The (001) surface of In3GaSb4 (I-42m) (ending in half a plane of In over 2 Sb) was studied in r2SCAN+rVV10, where its surface energy equals 0.73 J/m2.
the (011̄1) BaGa₂H₂ surface (P3̄m1) (terminated by H over Ga) was studied in DFT (r2SCAN), where its surface energy equals 0.80 J/m2.